| formula | symmetry | system | theory | density of states within about 0.4 eV of the Fermi level [states/eV per atom] |
|---|---|---|---|---|
| Ca2MgCu4 | I4/mcm | Cd substituting for Mg, 1 in 4 | PBEsol | 0.463 |